First-principles data

r2SCAN+rVV10 gives Ga2BiBr [P-6m2] a density of states within about 0.2 eV of the Fermi level of 0.251 states/eV per atom.